a shorted capacitor of polar (Pca21) HfO2 (111) between Ru(0001) electrodes (6 cation planes thick, hcp Ru strained to fit the film, abrupt single-domain model, polarization counted from cubic fluorite, with 1/2 O added and 1/2 H added for each outermost cation at its top interface, polarized away from the top interface, at the interface that the polarization points away from) was studied in r²SCAN+rVV10 (remark: not checked against measurements), where its areal density of O-H bonds equals 2.2 per nm², its shortest length of O-H bonds equals 1.00 Å and its mean length of O-H bonds equals 1.00 Å.